First-principles data

Compound	System	Theory	Remark	Result
pristine TiN(100)	reaction [C3H7O]* + Ru(tmm)(CO)3 → [C3H7O]Ru(tmm)(CO)2* + CO (Ru(tmm)(CO)3 = tricarbonyl(trimethylenemethane)ruthenium) at a full inhibitor layer of isopropanol (bound by iPrOH → C3H7O* + ½ H2; 5.0 per nm²), less one molecule per cell,, surface cell area 1.78 nm²	r²SCAN+rVV10	not checked against measurements; from a constrained structure, not a true saddle; its electronic state is in doubt; other bonds change too	ΔE‡ (from the adsorbed state) 3.54 eV
clean CoSi2(111) surface with Si-Co-Si trilayer termination	reaction Ru(tmm)(CO)3 → Ru(tmm)(CO)2* + CO* (with further changes of bonds; Ru(tmm)(CO)3 = tricarbonyl(trimethylenemethane)ruthenium), surface cell area 1.10 nm²	r²SCAN+rVV10	this method missed its lab check on barriers; a higher saddle may lie on the way; a lower path may exist; a lower, reacted state exists; includes a rearrangement of the surface; the adsorbed molecule has a nearly broken bond	ΔE‡ (from the adsorbed state) 1.17 eV
hydroxylated hexagonal La2O3(0001), with 10.0 OH per nm²	reaction C4H9S* + H* → BuSH at a full inhibitor layer of butanethiol (bound by BuSH + OH* → C4H9S* + H2O; 5.8 per nm²), 1.20 nm² cell	ωB97M-V//r²SCAN+rVV10	r2SCAN+rVV10 missed its lab check on layers' densities and losses; the slab has a lower form; the surface has many forms, and lower ones may exist	activation energy barrier 0.99 eV; reaction energy to the adsorbed products 0.80 eV; ΔE_rxn (separated products) 1.87 eV; product desorption energy 1.07 eV
native cobalt oxide, modelled as wurtzite CoO(0001) with 5.7 bridging OH/nm²	reaction C2H5O* + H2O → EtOH + OH* at a full inhibitor layer of ethanol (bound by EtOH + OH* → C2H5O* + H2O; 5.7 per nm²), surface cell area 1.40 nm²	r²SCAN+rVV10	this method missed its lab check on layers' densities and losses; includes a rearrangement of the surface; the reference surface relaxed to a lower form	ΔE‡ (from the adsorbed state) 0.54 eV
H/Si0.5Ge0.5(100)-(2×1) (two H per dimer, one on each atom)	reaction Si-H* + SiCl4 → Si-Cl* + SiHCl3, surface cell area 1.22 nm²	optB88-vdW//r²SCAN+rVV10	r2SCAN+rVV10 missed its lab check on barriers; one random arrangement of the alloy	ΔE‡ (from the adsorbed state) 1.50 eV; transition-state energy relative to the separated reactants 1.07 eV
bare Ru(0001)	reaction C8H17S* + H2O → OctSH + OH* at a full inhibitor layer of 1-octanethiol (bound by OctSH → C8H17S* + ½ H2; 5.7 per nm²), 1.57 nm² cell	RPBE//r²SCAN+rVV10	r2SCAN+rVV10 missed its lab check on layers' densities and losses	ΔE‡ (from the adsorbed state) 1.86 eV; transition-state energy relative to the separated reactants 2.45 eV; final-state energy with products adsorbed, relative to reactants at infinite separation 2.45 eV; reaction energy to the fully separated products, referenced to the separated reactants -0.17 eV; reaction energy from the separated reactants to the separated products, with the surface annealed -0.42 eV; product desorption energy -2.62 eV
amorphous Si3N4 with 4.3 NH2 and 4.3 NH per 100 Å² of surface	reaction Mo(C6H6)2 → Mo(C6H6)* + C6H6 at a full inhibitor layer of acetylacetone (enol) (bound by Hacac + NH2* → C5H7O2* + NH3; 3.4 per nm²), less one molecule per cell,, surface cell area 1.16 nm²	rev-vdW-DF2//r²SCAN+rVV10	not checked against measurements; an unconfirmed saddle; its edge-sharing tetrahedra may be unusually reactive; one patch of a glass that a learned potential made; the slab has a lower form	ΔE‡ (from the adsorbed state) 2.36 eV
W(110) (clean surface)	reaction C6H6N* + NH3 → aniline + NH2* at a full inhibitor layer of aniline (bound by aniline → C6H6N* + ½ H2; 2.7 per nm²), surface cell area 1.48 nm²	r²SCAN+rVV10	this method missed its lab check on layers' densities and losses; includes a rearrangement of the surface	ΔE‡ (from the adsorbed state) 0.72 eV
a-SiO2:OH (4.1 per nm²) with O-Ru(cymene)(chd·H)* from the O-H* + Ru(cymene)(chd) step	reaction Ru(cymene)(chd·H)* + H2 → Ru(chd·H)(H2)* + cymene (with further changes of bonds), surface cell area 1.45 nm²	rev-vdW-DF2//r²SCAN+rVV10	not checked against measurements; a lower path may exist; one patch of a glass that a learned potential made; the precursor's own reaction is doubtful; the saddle covers only part of the step; the slab has a lower form	ΔE‡ (from the adsorbed state) 1.35 eV; transition-state energy relative to the separated reactants 1.21 eV
NH2/H-terminated Si(100)-(2×1) (one of each per dimer, all NH2 on the same side of the dimer row)	reaction Si-H* + Hf(NEtMe)4 → Si-Hf(NEtMe)3* + HNEtMe (Hf(NEtMe)4 = tetrakis(ethylmethylamido)hafnium), surface cell area 1.18 nm²	rev-vdW-DF2//r²SCAN+rVV10	r2SCAN+rVV10 missed its lab check on barriers; a lower path may exist; crowded by its periodic images	ΔE‡ (from the adsorbed state) 1.01 eV; transition-state energy relative to the separated reactants 0.16 eV
Cu(111) (clean surface)	reaction C2H5S2* → C2H5S* + S* at a full inhibitor layer of 1,2-ethanedithiol (bound by ethanedithiol → C2H5S2* + ½ H2; 6.1 per nm²), surface cell area 1.48 nm²	optB88-vdW//r²SCAN+rVV10	r2SCAN+rVV10 missed its lab check on layers' densities and losses; a surface atom is also pulled from its site	activation energy barrier 0.99 eV
a-Al2O3 with 7.2 F/nm²	reaction F* + MoCl5 → Cl* + MoFCl4, surface cell area 1.11 nm²	HSE06-D3(BJ)//r²SCAN+rVV10	r2SCAN+rVV10 missed its lab check on barriers; includes a rearrangement of the surface; one patch of a glass that a learned potential made; other bonds change too; the adsorbed molecule has a nearly broken bond; the slab has a lower form	ΔE‡ (from the adsorbed state) 0.26 eV
chlorinated monoclinic HfO2(-111) slab with a terminal Cl density of 2.3 nm⁻² and a bridging Cl density of 6.9 nm⁻²	reaction Cl* + Hf(MeCp)2Me(OMe) → OMe* + Hf(MeCp)2MeCl (Hf(MeCp)2Me(OMe) = methoxo(methyl)bis(methylcyclopentadienyl)hafnium), surface cell area 1.31 nm²	HSE06-D3(BJ)//r²SCAN+rVV10	r2SCAN+rVV10 missed its lab check on barriers; includes the strain of a crowded layer	ΔE‡ (from the adsorbed state) 2.01 eV; transition-state energy relative to the separated reactants 1.06 eV
amorphous InGaZnO4 surface with an OH density of 6.9 nm⁻²	reaction Hf(MeCp)2Me(OMe) → Hf(MeCp)2(OMe)* + Me* (with one of the surface's OH pulled off it and onto the Hf in the product's settled form, so that the unit has no bond to the surface; Hf(MeCp)2Me(OMe) = methoxo(methyl)bis(methylcyclopentadienyl)hafnium), surface cell area 1.16 nm²	HSE06-D3(BJ)//r²SCAN+rVV10	r2SCAN+rVV10 missed its lab check on barriers; one patch of a glass that a learned potential made; the slab has a lower form	ΔE‡ (from the adsorbed state) 0.64 eV; transition-state energy relative to the separated reactants -1.02 eV
hydroxylated monoclinic ZrO2(-111), with 4.5 bridging OH per nm², carrying the product of O-H* + MoO2Br2 → O-MoO2Br* + HBr	reaction MoO2Br* + H2 → MoHOBr(OH)*, surface cell area 1.33 nm²	r²SCAN+rVV10	not checked against measurements	ΔE‡ (from the adsorbed state) 1.73 eV; transition-state energy relative to the separated reactants 1.55 eV; final-state energy with products adsorbed, relative to reactants at infinite separation 0.37 eV
Mo(110) (clean surface)	reaction C8H10N* + H2 → PhNMe2 + H* at a full inhibitor layer of N,N-dimethylaniline (bound by PhNMe2 → C8H10N* + ½ H2; 2.0 per nm²), surface cell area 1.54 nm²	r²SCAN+rVV10	this method missed its lab check on layers' densities and losses	ΔE‡ (from the adsorbed state) 0.49 eV; transition-state energy relative to the separated reactants 0.43 eV; largest barrier from any local minimum along the path 1.86 eV; final-state energy with products adsorbed, relative to reactants at infinite separation -0.57 eV; reaction energy to the fully separated products, referenced to the separated reactants 2.26 eV; product desorption energy 2.83 eV
bare cubic TaN(100), distorted	reaction aniline → NHPh* + H* (by N-H scission, on the surface's metal atoms), 1.54 nm² cell	rev-vdW-DF2//r²SCAN+rVV10	r2SCAN+rVV10 missed its lab check on barriers; a structure isn't fully relaxed; its electronic state is in doubt; the ideal slab's distortion is peculiar to this cell	ΔE‡ (from the adsorbed state) 1.48 eV; transition-state energy relative to the separated reactants -0.64 eV
Ir(111) (clean surface)	reaction HfCp(NMe2)3 → Hf(NMe2)3* + C5H5* (HfCp(NMe2)3 = (cyclopentadienyl)tris(dimethylamido)hafnium), surface cell area 1.02 nm²	r²SCAN+rVV10	this method missed its lab check on barriers; crowded by its periodic images; the adsorbed molecule has a nearly broken bond	ΔE‡ (from the adsorbed state) 1.95 eV
amorphous WO3 (OH coverage 4.1 nm⁻²) as native tungsten oxide, functionalized via O-H* + MoO2Br2 → O-MoO2Br* + HBr	reaction MoO2Br* + H2 → MoHOBr(OH)*, surface cell area 1.46 nm²	ωB97M-V//r²SCAN+rVV10	not checked against measurements; one patch of a glass that a learned potential made	ΔE‡ (from the adsorbed state) 1.57 eV; transition-state energy relative to the separated reactants 1.45 eV; final-state energy with products adsorbed, relative to reactants at infinite separation 0.09 eV
amorphous Ta2O5 surface with an OH density of 4.7 nm⁻²	reaction Ru(cymene)(chd) → Ru(cymene)* + chd (Ru(cymene)(chd) = (1,3-cyclohexadiene)(p-cymene)ruthenium), surface cell area 1.27 nm²	HSE06-D3(BJ)//r²SCAN+rVV10	r2SCAN+rVV10 missed its lab check on barriers; a lower path may exist; its electronic state is in doubt; one patch of a glass that a learned potential made; the slab has a lower form	ΔE‡ (from the adsorbed state) 2.83 eV; transition-state energy relative to the separated reactants 1.11 eV